DFT results

r²SCAN+rVV10 predicts that the band of the Si-C stretch of CH2 bonded to C and Si (mixed with the skeletal bend at Si bonded to C, two Cl and O; symmetric Si-O stretch of O bonded to two Si; one mode per cell) at the reacting site after the step O-H* + Si(nPr)Cl3 → O-Si(nPr)Cl2* + HCl on amorphous SiO2 surface with 4.1 OH groups per nm² (1.5 nm² cell) (remark: one small patch, and a learned potential made the glass; the product may have lower forms) has a mean bond length ⟨r⟩ of the stretching bonds of 1.839 Å, a Cartesian spring constant between the bonded atoms along the internuclear axis of 15.9 eV/Å² and a participation of the named motion in the band of 40 %.